First-principles data

## bare Ru(0001) versus methylated amorphous SiO2 (a model of SiOCH), with 2.8 Si-CH3 and 1.4 OH per nm², initial uptake of tricarbonyl(2,3-dimethylbutadiene)ruthenium after the inhibitor bis(dimethylamino)dimethylsilane (100 Pa; a layer with a one-molecule gap in each cell wherever it stays, which leaves SiOCH with none), precursor at 10 Pa
transition-state theory on optB88-vdW//r2SCAN+rVV10 (no better than guessing on published processes) results
remark: r2SCAN+rVV10 missed its lab check on sticking probabilities; first steps on ideal surfaces, not a film's selectivity; one patch of a glass that a learned potential made; the slab may have a lower form; this approach missed its lab check on selectivity; uptake on Ru(0001) may be too high; uptake on SiOCH may be too low
log10 of the uptake rate on Ru(0001) over that on SiOCH (150 °C): 10.5